{"formula": "Cs2Sn2Br3Cl2I", "sg": "Amm2, no. 38", "xc": "DFT (PBEsol)", "hole mass (harmonic mean over directions) [m_e]": 0.065, "highest zone-centre vibration of the computed cell [cm⁻¹]": 145.1}
{"formula": "ZrHfTiO", "sg": "Immm, no. 71", "xc": "MACE-MPA-0 (machine-learned potential)", "volume [Å³/atom]": 16.2}
{"formula": "MgCuPtAl", "sg": "F-43m, no. 216", "xc": "r2SCAN+SOC", "density of states within about 0.2 eV of the Fermi level [states/eV per atom]": 0.281, "mean Fermi velocity [10⁵ m/s]": 10.78}
{"formula": "NaInS2", "sg": "I-42d, no. 122", "xc": "HSE06 hybrid DFT", "formation energy [eV/atom]": -1.00}
{"formula": "ScZrGa4", "sg": "F-43m", "xc": "r2SCAN meta-GGA", "volume [Å³/atom]": 17.1}
{"formula": "GaBNP", "sg": "P3m1, no. 156", "xc": "PET-OMAD-S (machine-learned potential)", "formation energy [eV/atom]": -0.17}
{"formula": "BaAgBiS3", "sg": "P21/m, no. 11", "xc": "MS2", "remark": "doubtful: it includes the strain energy of another functional's geometry", "formation energy [eV/atom]": -0.95}
{"formula": "ZrMoSi2", "sg": "Pmm2, no. 25", "xc": "PET-OMAD-S (machine-learned potential)", "shear modulus (Hill average) [GPa]": 51.10, "Young's modulus (Hill average) [GPa]": 137.3, "Poisson's ratio (Hill average)": 0.343, "longitudinal speed of sound in a polycrystal [km/s]": 5.856, "transverse speed of sound in a polycrystal [km/s]": 2.861, "elastic Debye temperature [K]": 378.2}
{"formula": "HfAuMg2", "sg": "F-43m, no. 216", "xc": "vdW-DF3-opt2", "formation energy [eV/atom]": -0.20}
{"formula": "LiZrIrPb", "sg": "F-43m, no. 216", "xc": "DFT (PBEsol)", "remark": "without LO-TO splitting", "highest zone-center phonon [cm-1]": 367}
{"formula": "Mg3PCl3", "sg": "Pm, no. 6", "xc": "r2SCAN meta-GGA", "remark": "doubtful", "hole mass (harmonic mean over directions) [m_e]": 0.674}
{"formula": "Mg2Sc2Zr", "sg": "I4/mmm, no. 139", "xc": "DFT (PBEsol)", "formation energy [eV/atom]": -0.06}